Compound; Case; Method; Remark; Adsorbed-product state energy with respect to the isolated reactants (with annealing of the surface) [eV]
hydroxylated m-ZrO2(-111) with 4.5 bridging OH/nm²; "reaction Ru(tmm)(CO)3 → RuC7H6O3* (in which its C bonds to the surface's O; Ru(tmm)(CO)3 = tricarbonyl(trimethylenemethane)ruthenium), surface cell area 1.33 nm²"; optB88-vdW//r2SCAN+rVV10; not checked against measurements; -0.47